First-principles data

Ir2Te3 (iridium telluride) in Pbcn | DFT (r2SCAN) | resistivity times mean free path along worst axis 371 ×10⁻¹⁶ Ω m²
SrAm2Ti2O7 (strontium americium titanium oxide) in I4/mmm | r2SCAN+U | sizes of spin moments (with spin-orbit coupling, Am) 5.66 μB
ordered CaMg0.5Zn0.5 in Cmcm | DFT (r2SCAN) | resistivity times mean free path along worst axis 24.4 ×10⁻¹⁶ Ω m²
LaMn2Si2C in P4/mmm | DFT (r2SCAN) | bulk modulus 112 GPa
ZnSe2O5 in C2/c | DFT (r2SCAN) | energy of formation -1.01 eV per atom [lab value: ZnSe2O5 (Pbcn): formation enthalpy = -888.3 kJ/mol (298 K, approximate, derived from dissolution enthalpy, acid solution calorimetry)]
La2Pt2O7 in Fd-3m | hybrid DFT (HSE06) | calculated band gap 2.50 eV
La2Co2SnSi in P4mm | DFT (r2SCAN) | volume 22.5 Å³ per atom
ScCoSn3 intermetallic in Cmmm | DFT (r2SCAN) | reflectance (450 nm) 52 % | reflectance (550 nm) 50 % | reflectance (633 nm) 53 % | reflectance (650 nm) 53 %